First-principles data

Formula	Case	Functional	Remark	Reaction enthalpy ΔH at T = 298 K [eV]
the reaction MoO2I2(g) + CH3OH(g) → Mo(s) + HCHO(g) + O2(g) + 2 HI(g)	-	ωB97M-V with measured sublimation enthalpies	this method missed its lab check	4.72
reaction Ni(iPr-dad)2(g) + 2/3 Si3H8(g) → NiSi2(s) + iPr-dad(g) + CH3CHCH2(g) + CH2CCH2(g) + 2 HCN(g) + 14/3 H2(g)	iPr-dad: 1,4-diisopropyl-1,4-diazabutadiene	ωB97M-V with measured sublimation enthalpies and rev-vdW-DF2's formation energy of the solid	this method missed its lab check	3.40
the reaction TaCp(CO)4(g) + 2 SiH4(g) → TaSi2(s) + 5/2 C2H2(g) + 4 CO(g) + 4 H2(g)	-	CCSD(T) with measured sublimation enthalpies and rev-vdW-DF2's formation energy of the solid	-	4.97
reaction MoF6(g) + 7/2 SiH3N(CH3)2(g) → MoSi2(s) + 3/2 SiF4(g) + 7/2 CH3NCH2(g) + 7 H2(g)	-	CCSD(T) with measured sublimation enthalpies and rev-vdW-DF2's formation energy of the solid	-	-6.50
the reaction 2 Co(EtCp)2(g) + 9/2 [Al(N(CH3)2)3]2(g) + 49/2 H2(g) → Co2Al9(s) + 27 CH3NCH2(g) + 28 CH4(g)	-	ωB97M(2) with measured sublimation enthalpies and rev-vdW-DF2's formation energy of the solid	the same calculation in ωB97M-V missed its lab check	19.54
the reaction Ru(C6H6)(tmm)(g) + 4 NH3(g) → Ru(s) + C6H6(g) + 4 HCN(g) + 7 H2(g)	tmm: trimethylenemethane	ωB97M(2) with measured sublimation enthalpies	the same calculation in ωB97M-V missed its lab check	5.84
reaction TiF4(g) + 3 SiCl4(g) + 6 H2(g) → TiSi2(s) + SiF4(g) + 12 HCl(g)	-	ωB97M-V with measured sublimation enthalpies and rev-vdW-DF2's formation energy of the solid	this method missed its lab check	7.12
the reaction 2 Ni(CH2CHCH2)2(g) + 3 Al(CH3)3(g) → Ni2Al3(s) + 21/2 C2H2(g) + 13 H2(g)	-	ωB97M(2) with measured sublimation enthalpies and rev-vdW-DF2's formation energy of the solid	the same calculation in ωB97M-V missed its lab check	22.92